{"formula": "Mg4Cd4Zn7GeSe16", "sg": "P-4", "xc": "HSEsol", "cell volume per atom [Å³ per atom]": 25.0}
{"formula": "Ca3V12O29(BO3)", "sg": "P1", "xc": "HSE", "cell volume per atom [Å³ per atom]": 12.7}
{"formula": "YBi3O6", "sg": "Fmm2", "xc": "r²SCAN", "cell volume per atom [Å³ per atom]": 16.8}
{"formula": "Y6O6(CN2)2Te", "sg": "P-3m1", "xc": "r²SCAN", "cell volume per atom [Å³ per atom]": 15.3}
{"formula": "Bi31MoAs16S32", "sg": "Pm", "xc": "r2SCAN+rVV10", "cell volume per atom [Å³ per atom]": 25.6}
{"formula": "Na4Mg2Sn6B9N9Se16", "sg": "P3m1", "xc": "r2SCAN+rVV10", "cell volume per atom [Å³ per atom]": 19.1}
{"formula": "LiTaGa2", "sg": "P4/mmm", "xc": "GGA-PBEsol", "cell volume per atom [Å³ per atom]": 14.6}
{"formula": "CoAu4Al4", "sg": "Cmmm", "xc": "r²SCAN", "cell volume per atom [Å³ per atom]": 15.8}